## Mo(110), with half a layer of O in threefold hollows (2×1), O atom (bonded to H and S; donating an H bond to O) of intact adsorbed MeSO3H, coverage 0.89 per nm²
PBEsol ΔSCF on r2SCAN+rVV10 geometries results
remark: its lab check passed, but had no case like this; at best metastable, as a reacted form is lower
O 1s core-level binding energy (CLBE, Fermi-level reference, aligned to one measured peak): 533.15 eV

## SiH3F(a) → SiH3(a) + F(a) on the Si-terminated (110) face of Mo5Si3
rev-vdW-DF2 results
remark: it probably has a faster way to split
F-Si bond length in the transition state (breaking bond): 2.41 Å
ν‡ (magnitude of the imaginary frequency, fixed slab): 150 1/cm
net QTAIM charge on the adsorbate in the transition state: -0.97 e
zero-point energy correction to the forward activation energy: -0.07 eV

## gallium nitride (GaN), W interstitial, total magnetic moment 0 μB for q = +4 and 1 μB for q = +3, metastable configuration at q = +3
r²SCAN results
remark: the carrier changes its orbital on the way; such barriers missed their lab check, and real ones can be far lower
Marcus barrier height for electron trapping at the defect with charge +4: 0.16 eV
classical activation energy for hole capture at charge +3, from the CC diagram: 0.00 eV
Marcus hole-capture barrier, q = +3: 0.00 eV

## amorphous SiO2 with an OH coverage of 4.1 nm⁻², etch step (*O)SiF3 + HF(g) → *OH + SiF4(g) (HF breaking the last Si-O back bond, with a neighbouring group of the surface as the proton's relay; once the site has reacted with 1 HF), one Si at the site coordinated before the step to F at 1.56, 1.57 and 1.57 Å and O at 1.59 Å, 1.45 nm² simulation cell
RPBE//r2SCAN+rVV10 results
remark: r2SCAN+rVV10 missed its lab check on barriers; a higher saddle may lie on the way; a lower path may exist; one patch of a glass that a learned potential made; one site of one small amorphous model; the saddle covers only a later part of the step; the surface is metastable, as it has a lower form
forward activation barrier starting from the adsorbed reactant: 2.77 eV
transition-state energy relative to the separated reactants: 2.38 eV

## the gas-phase reaction Mg(dmp)2 → Mg(dmp) + dmp, dmp: 3-dimethylaminopropyl
a collision-limit estimate on ωB97M-V//PBE0-D3(BJ) results
remark: not checked against measurements
log₁₀ of the upper-bound high-pressure-limit rate coefficient in s⁻¹ at 200 °C: -15.4
log₁₀ of the upper-bound high-pressure-limit rate coefficient in s⁻¹ at 300 °C: -8.9
log₁₀ of the upper-bound high-pressure-limit rate coefficient in s⁻¹ at 400 °C: -4.4

## the reaction HCO* → CH* + O* on Al/Ir-terminated IrAl(110)
harmonic transition-state theory on rev-vdW-DF2 results
remark: this method missed its lab check on barriers
log10 of the forward rate constant in s⁻¹ at 200 °C: 1.9
log10 of the forward rate constant in s⁻¹ at 300 °C: 3.8
log10 of the forward rate constant in s⁻¹ at 400 °C: 5.2
common logarithm of the rate constant of the back reaction in s⁻¹ per site, at 300 °C and unit coverages: 3.3

## amorphous HfO2 with 6.7 OH/nm², reaction C3H9OSi* + H* → C3H10OSi at a full inhibitor layer of methoxytrimethylsilane (bound by SiMe3(OMe) + H* → SiC3H9* + CH4O; 2.5 per nm²), 1.19 nm² periodic slab model
transition-state theory on optB88-vdW//r2SCAN+rVV10 results
remark: r2SCAN+rVV10 missed its lab check on layers' densities and losses; one patch of a glass that a learned potential made
forward activation energy from the Arrhenius equation at 250 °C: 0.65 eV
base-10 logarithm of the forward rate constant in s⁻¹ at 250 °C: 6.2
Arrhenius activation energy for desorption of the gaseous product at 250 °C: 1.45 eV
log10 of the desorption rate constant of the gaseous product in s⁻¹ at 250 °C: 4.5

## OH adsorbate on a clean In0.5Ga0.5As(110) substrate, associative (non-dissociative) adsorption at 0.69 nm⁻²
r2SCAN+rVV10 results
remark: this method missed its lab check; the alloy is an ordered stand-in
E_slab+ads − E_slab − E_ads,free: -2.61 eV

## reaction WClBr2(g) + e⁻ → WClBr⁺(g) + Br⁻(g) + e⁻
PBE0-D3(BJ)//ωB97X-D3(BJ) results
remark: not checked against measurements
thermochemical threshold Eth(0 K): 8.49 eV

## EtCp-covered NiAl(110) with Al/Ni termination, periodic surface cell of 1.64 square nanometres
optB88-vdW//rev-vdW-DF2 results
remark: not checked against measurements
integral formation energy per adsorbate at 0.6 nm⁻², CH4(g)/H2(g) references: 6.52 eV
integral formation energy per adsorbate at 1.2 nm⁻², CH4(g)/H2(g) references: 6.57 eV
integral formation energy per adsorbate at 1.8 nm⁻², CH4(g)/H2(g) references: 6.49 eV
integral formation energy per adsorbate at 2.4 nm⁻², CH4(g)/H2(g) references: 6.54 eV
integral formation energy per adsorbate at 4.3 nm⁻², CH4(g)/H2(g) references: 6.71 eV

## amorphous 2:2:1 indium-gallium-zinc oxide, O atom (bonded to 1 In and 2 Ga; 3.57 Å from the defect) at interstitial H (charge -1; as a hydroxyl; nearest metals Ga at 2.4 Å, Zn at 2.4 Å, Ga at 2.6 Å, In at 2.8 Å and Zn at 2.9 Å)
HSE06 on r2SCAN geometries results
remark: such values missed their lab check; a learned potential made the glass; it may ionize in a larger cell; metals trap two of the electrons, and in HSE06 such forms are almost never as stable as charge +1
¹⁷O quadrupolar coupling constant C_Q: 5.38 MHz

## the aqueous cleavage of the Al-N bond of Al(OH)2(H2O)-NHAl(OH)2(H2O) (a cluster model of AlN) by HO2⁻ (keeping its O-O bond), 3 further explicit waters, etchant at 1 mol/L, a path on which the metal first binds the new group
r2SCAN-D4/SMD//B3LYP-D4 results
remark: this method missed its lab check; the change with temperature is unreliable; the metal has fewer neighbors than in many solids, so may react far more easily than its film; the metal may hold too few waters; ωB97M-V's barriers on metals are below measured ones; forms with a further bridge, which can be much lower, were left out
common logarithm of the transition-state theory (TST) rate per bond per second in 1 molar etchant at 80 °C: 3.6

## gas-phase reaction Ru(tmm)(CO)3 → Ru(tmm)(CO)2 + CO, tmm: trimethylenemethane
a collision-limit estimate on PBE0-D3(BJ) with Lindemann falloff results
remark: not checked against measurements
log k upper limit (base 10, k in s⁻¹) at 300 °C and 100 Pa N2: 0.6

## amorphous 5:1:3 indium-gallium-zinc oxide, Ga atom (bonded to 4 O at 1.82 to 1.89 Å), pristine structure from quench run 4
HSE06 on r2SCAN geometries results
remark: such values missed their lab check; a learned potential made the glass
⁷¹Ga quadrupole coupling C_Q (eQV_zz/h): -16.9 MHz

## gas-phase dissociative ionization e⁻ + GeH2(py) → GeH(py)⁺ + H + 2 e⁻, py: pyridine
CCSD(T)//ωB97X-D3(BJ) results
remark: not checked against measurements
thermochemical threshold Eth(0 K): 8.76 eV

## Rh_5 on Si(111) terminated with 1 ML CH3, counted as one CH3 per top Si atom, lowest-lying isomer found, unreacted with the support
r2SCAN+rVV10 results
remark: this method missed its lab check; may include a change of the surface itself
formation energy per atom relative to the bulk metal: 2.67 eV
Eb/n relative to isolated gas-phase atoms (positive = bound): 3.11 eV

## bare RuAl(110), surface Al atom (bonded to 6 Ru and 2 Al, and to O of the adsorbate; 0.1 Å above the adsorbate-free surface's top heavy atom) beside intact adsorbed HCOOH, coverage 1.00 per nm²
RPBE ΔSCF on r2SCAN+rVV10 geometries results
remark: its lab check passed, but had no case like this; at best metastable, as a reacted form is lower
Al 2p3/2 core-level shift with respect to the substrate line: 0.65 eV

## the gas-phase dissociative ionization e⁻ + BH(NMe3) → BH⁺ + NMe3 + 2 e⁻
PBE0-D3(BJ)//ωB97X-D3(BJ) results
remark: not checked against measurements; a ground state's spin is unsure
thermochemical threshold Eth(0 K): 10.73 eV

## clean (101) facet of anatase-phase TiO2, ordered monolayer of the thiol C6H6S (R-SH → RS* + H*, R = phenyl, H* on a surface anion), 2.58 molecules/nm², 1 per cell
BEEF-vdW on rev-vdW-DF2 geometries results
remark: this kind of calculation missed its lab check; such changes were mostly too negative; protons moved, so the layer isn't quite the equation's product
surface-dipole contribution to the work function change on coating (vacuum-level step, no band bending): -1.08 eV

## ordered GeSe0.75S0.25 [P-1], Al substituting for Ge, ordered alloy, 2i site coordinated by 1 S and 2 Se, mean distance 2.53 Å
r2SCAN+rVV10 results
no. of unpaired electrons for defect charge +1: 0.0
no. of unpaired electrons for defect charge 0: 1
no. of unpaired electrons for defect charge -1: 0.0
local magnetic moment on the Al atom in charge state 0, within its PAW sphere: 0.15 μB

## β-Si3N4(0001) with OH and NH coverages of 6.0 and 6.0 nm⁻², etch step (*N)2(*NH)SiF + HF(g) → (*N)(*NH)SiF2 + *NH (HF breaking the Si-N back bond (to *N)), lateral cell size: 1.50 nm²
HSE06-D3(BJ)//r2SCAN+rVV10 results
remark: r2SCAN+rVV10 missed its lab check on barriers; the saddle may be that of another motion; the surface is metastable, as it has a lower form
E(TS) − E(adsorbed reactants): 1.33 eV
transition-state energy relative to the separated reactants: 0.85 eV
reverse barrier height: 0.58 eV

## a-In2O3, O atom (bonded to 4 In; 2.60 Å from the defect) at interstitial H (charge -1; as H on metal; nearest metals In at 1.9 Å, In at 2.0 Å, In at 2.8 Å, In at 2.8 Å and In at 3.3 Å)
LAK on r2SCAN geometries results
remark: such values missed their lab check; a learned potential made the glass; usually not the lowest form at this charge
¹⁷O quadrupolar coupling constant C_Q: -2.02 MHz

## Sc-substituted AlN in the zinc blende structure, with a Sc cation site fraction of 50%, zero stress, one Al24Sc24N48 special quasirandom structure (SQS)
r²SCAN results
remark: not checked against measurements
ΔE relative to wurtzite: 54.0 meV per formula unit

## pristine copper (111) substrate, Cl atom (bonded to 3 Cu of the surface; one of 3 alike) of the adsorbed product of the step MoCl3* → MoCl2* + Cl* (earlier: MoCl5 dissociates at its bond to Cl, then the fragment gives Cl to the face), at a coverage of 1.14/nm²
RPBE ΔSCF on r2SCAN+rVV10 geometries results
remark: its lab check passed, but had no case like this; the product may have lower forms
Cl 2p3/2 core-level binding energy (CLBE, Fermi-level reference, aligned to one measured peak): 198.37 eV